* TiPd5Hg2 (space group I4/mmm): r2SCAN elastic shear modulus 49 GPa, E 133 GPa
* BeLi3Na3O4 (space group P6_3mc, #186): r2SCAN net magnetic moment μ 0.00 μB per atom